First-principles data

- hydrogenated amorphous SiC with 42 atomic percent hydrogen (simulated as Si40C44H60), reaction Si-C + CH3OH → Si-OCH3 + H-C of one molecule with one Si-C bond, for cleavage of one typical Si–C bond of length 1.86 Å, Si center bound to 1 H and 3 C, departing C bound to 4 Si, angles at C of 95°, 104° and 109° to the bond: r2SCAN+rVV10 (remark: this method missed its lab check on reaction energies; the glass is a bond-switching model) Gibbs free energy of reaction at 25 °C with each gas at 1 bar 1.83 eV, Gibbs free energy of reaction at 400 °C with each gas at 1 bar 2.59 eV, Gibbs free energy of reaction at 900 °C with each gas at 1 bar 3.54 eV
- InGaZnO4 in the amorphous state, reaction In-O + HCl → In-Cl + H-O of one molecule with one In-O bond, one representative 2.15 Å In–O bond, attacked In bonded to 5 O, leaving O bonded to 1 Ga, 1 Zn and 2 In at 105°, 106° and 120° to the bond: r2SCAN+rVV10 (remark: this method missed its lab check on reaction energies; a learned potential made the glass; other bonds change too; the search is unsure in glasses with a metal; the molecule falls apart with no barrier) Gibbs free energy of reaction at 25 °C with each gas at 1 bar 1.50 eV, Gibbs free energy of reaction at 400 °C with each gas at 1 bar 2.11 eV, Gibbs free energy of reaction at 900 °C with each gas at 1 bar 2.90 eV